The (11-20) surface of InGa2SbAs2 [P3m1] (8.4 Å film) was studied in DFT (LDA), where its electron affinity equals 4.19 eV.

A (11-20) slab of aluminium monoxycarbide (Al2CO) [P-6m2, hexagonal] (5.2-Å-thick slab) was studied in DFT-r2SCAN, where its electron affinity equals 2.78 eV.